crystal & space group & system & theory & remark & result \\
\hline
monoclinic Ba₄PI₄Br & C2/m & biaxially strained by +1.6% in the (100) plane & HSE06 & - & theoretical direct gap Eg,dir 2.465 eV \\
cubic PbSiO₃ & Pm3̄m & - & mBJ & - & theoretical E_gap 2.3 eV \\
SrPdP & P63/mmc & - & r2SCAN+SOC & - & mean density of states in a window of roughly ±0.2 eV centred on EF 0.524 states/eV per atom \\
monoclinic Sr₂P₂O₇ & C2/m & - & PBEsol & - & K0 81 GPa \\
orthorhombic InAlBAs₃ & Pmn2₁ & - & B1WC & - & theoretical direct gap Eg,dir 1.156 eV \\
tetragonal Sr₂Li₂SiGe & P4mm & - & HSE06 & - & formation energy -0.3 eV per atom \\
orthorhombic indium aluminum nitride (In₄AlN₅) & Imm2 & uniaxial [010] strain of +2.4% & B1WC & - & theoretical E_gap 0.9 eV \\
trigonal cesium potassium lead fluoride (CsKPbF₆) & P3m1 & - & vdW-DF-C09 & doubtful: the cell and its end members may not have kept one structure & formation energy referenced to the P3̄m1 phases of Cs₂PbF₆ and K₂PbF₆ 16.08 meV per atom \\
rhombohedral InGa₃AsSb₃ & R3m & biaxially strained by -1.5% in the (0001) plane & r2SCAN & - & strain along the (0001) plane normal 0.727 % \\
cubic lithium copper selenide (LiCuSe) & F4̄3m & at the lattice parameters of LiCuS & HSE06 & - & theoretical direct gap Eg,dir 2.200 eV \\
orthorhombic Pb₂SeTe & Pmm2 & uniaxial [010] strain of +0.8% & PBEsol & - & lowest zone-center optical phonon frequency (negative if imaginary) -37.39 1/cm \\
Li3PSe3S & Cm & - & PBEsol & - & me* 1.20 mₑ \\